| compound | symmetry | system | functional | remark | magnetization M [μ_B/atom] | lab value |
|---|---|---|---|---|---|---|
| CoPd | Pm-3m | on the lattice of CoFe | DFT-PBE | - | 1.1 | unstrained CoPd (phase not stated): saturation moment per atom = 1.16 μB |
| Fe4Mn | I4/mmm | - | LDA (VWN) | doubtful | 1.3 | - |
| Ga2MnTi | Cmmm | +0.75% biaxial strain parallel to (001) | DFT (LDA) | - | 0.5 | - |
| CrWNb2N4 | Amm2 | +2% biaxial strain parallel to (001) | DFT-PBEsol | - | 0.2 | - |